Computed values

When a Ba substitutional on Rb (Ba_Rb) in cubic CsRbNiF6 (F-43m, #216) (1 out of 4) is calculated with PBE (remark: doubtful: it includes the strain energy of another functional's geometry), the ΔE_sub is -3.7 eV.
We ran PBE on the (11-20) surface of CuPt-type In0.5Ga0.5As (8.3 Å slab) and found that its valence band maximum below the vacuum level is 4.9 eV.
We ran r2SCAN on LaBr2Cl (Pm) and found that its a-axis length is 7.760 Å, its b is 4.465 Å, its unit cell dimension c is 7.930 Å and its conventional unit cell angle β is 118.8 deg.
When Sn substituting for Ga in InGaN2 (P3m1) (1 in 9) is calculated with PBEsol (remark: doubtful: it includes the strain energy of another functional's geometry), the ΔE_sub is 1.4 eV.
We ran PBE on a Ge substitutional on Si (Ge_Si) (site 2 of 2) in V6Ni16Si7 G-phase (1 out of 7) and found that its ΔE_sub is 1.1 eV.
We ran PBEsol on the (001) surface of MoSi2-type TaNi2 (3.9 Å slab) and found that its surface energy is 2.7 J/m^2.
We ran PBEsol on a slab cut parallel to the (100) plane of RuO2 (ruthenium dioxide) (with a thickness of about 11 Å) and found that its average DOS within approximately ±0.2 eV of the Fermi level is 0.586 states/eV per atom.
When face-centered cubic magnesium is calculated with PBE, the average DOS within approximately ±0.2 eV of the Fermi level is 0.469 states/eV per atom and the mean carrier speed at the Fermi energy is 11.46 10⁵ m/s.
When cubic Ge3N4 (germanium nitride) (I-43d, #220) is calculated with MACE-MPA-0 (machine-learned potential), the Voigt–Reuss–Hill shear modulus is 90.08 GPa, the modulus of elasticity (Hill average) is 231.7 GPa, the elastic tensor component C11 is 253.1 GPa, the elastic tensor component C12 is 143.9 GPa, the elastic tensor component C44 is 126.0 GPa and the Poisson's ratio (Voigt–Reuss–Hill average) is 0.286. Experimentally, Ge3N4 (γ, spinel, Fd-3m) has a shear modulus of 141 GPa (nanoindentation).
When the (0001) surface of hexagonal NbC (niobium carbide) (P63/mmc, #194) (11.1 Å slab) is calculated with RPBE, the surface energy is 1.6 J/m^2. Experiment gives NbC (Fm-3m) a mean surface energy of 2.35 J/m².
We ran LDA on the (110) surface of orthorhombic NaSi2N3 (Cmc21, #36) (9.5 Å slab) and found that its valence band maximum below the vacuum level is 4.8 eV.
When monoclinic Y2Sc3InAl2N8 (Pm, #6) is calculated with vdW-DF (remark: doubtful: it includes the strain energy of another functional's geometry), the heat of formation is -1.6 eV per atom.
When the (11-20) surface of hexagonal CoFe (P-6m2, #187) (3.6 Å slab) is calculated with PBE (remark: doubtful), the maximum spin magnetic moment on a single atom is 2.793 μ_B.
We ran rSCAN on monoclinic PbGeSi (Cm, #8) and found that its calculated E_gap is 0.0 eV.
When a neutral Te monovacancy (V_Te) (site 3 of 3) in monoclinic SnGe2Te3 (Cm, #8) (24-atom simulation cell, with respect to the elemental phases) is calculated with r2SCAN (remark: doubtful: it includes the strain energy of another functional's geometry), the formation enthalpy is 2.4 eV.
We ran LDA on the (010) surface of orthorhombic Ta3Ti (Cmmm, #65) (4.7 Å slab) and found that its electron work function is 4.3 eV.
When the (10-10) surface of trigonal MnPdTe2 (P-3m1, #164) (10.7 Å slab) is calculated with PBEsol, the magnetic moment is 0.9 μB per atom.
When trigonal CdHgZn2Se4 (P3m1, #156) is calculated with HSE06@PBE, the calculated largest eigenvalue gap in the neighborhood of the Fermi level is 1.027 eV and the calculated energy separation between the highest filled and lowest empty states is 1.027 eV.
When monoclinic LiAg3Cl4 (C2/m, #12) is calculated with PBE, the atomic volume is 21 Å³ per atom.
We ran PBE+D3 on a N substitutional on O (N_O) in rock-salt cadmium oxide (1 out of 16) (remark: doubtful) and found that its ΔE_sub is 4.3 eV.
We ran PBEsol+D3 on the (001) surface of orthorhombic AuGa (Pnma, #62) (12.6 Å slab) and found that its electron work function is 4.3 eV.
When the (010) surface of orthorhombic CaAg (Cmcm, #63) (5.7 Å slab) is calculated with r2SCAN (remark: doubtful), the average DOS within approximately ±0.2 eV of the Fermi level is 0.710 states/eV per atom.
We ran RPBE on orthorhombic ordered InSe0.5S0.5 (Pmn21, #31) and found that its calculated smallest valence-to-conduction band gap at the same k-point is 1.396 eV.
We ran LDA on tetragonal Ag2AlGaTe4 (I-4, #82) (remark: doubtful: it includes the strain energy of another functional's geometry) and found that its mixing enthalpy with respect to I-42d AgAlTe2 and I-42d AgGaTe2 is 1.093 meV per atom.
When an atomically thin sheet of monoclinic ordered SnSe0.5Te0.5 (C2/m, #12) (layer number N = 1) is calculated with HSE06@PBE, the valence band maximum below the vacuum level is 4.3 eV.
When Ge4CSi3 (P3m1) is calculated with GFN1-xTB (tight binding), the average DOS within approximately ±0.4 eV of the Fermi level is 0.103 states/eV per atom and the mixing enthalpy with respect to P3m1 Ge5Si3 and P3m1 C5Si3 is 184.9 meV per atom.
When trigonal ZrSe2 (zirconium diselenide) (P-3m1, #164) is calculated with PBE+D3(BJ) (remark: doubtful), the elastic tensor component C44 is 14.61 GPa and the Poisson's ratio (Voigt–Reuss–Hill average) is 0.166.
When TaNbWSe5S (Cm) is calculated with SevenNet-l3i5 (machine-learned potential) (remark: doubtful: it includes the strain energy of another functional's geometry), the mixing enthalpy with respect to Cm TaNbWS6 and Cm TaNbWSe6 is -1.483 meV per atom.
When the (110) surface of tetragonal YInN2 (P4/mmm, #123) (7.2 Å slab) is calculated with vdW-DF-cx (remark: doubtful), the average DOS within approximately ±0.2 eV of the Fermi level is 0.093 states/eV per atom.
We ran r2SCAN on an Al substitutional on In (Al_In) in hexagonal LaNbInC (P63mc, #186) (25% Al substitution) and found that its average DOS within approximately ±0.4 eV of the Fermi level is 0.590 states/eV per atom.
When the (010) surface of orthorhombic ordered Hf0.4Zr0.6N (Immm, #71) (4.5 Å slab) is calculated with PBEsol, the electron work function is 2.8 eV.
We ran HSE06 on rhombohedral ordered AlP0.8As0.2 (R3m, #160) and found that its calculated smallest valence-to-conduction band gap at the same k-point is 3.111 eV.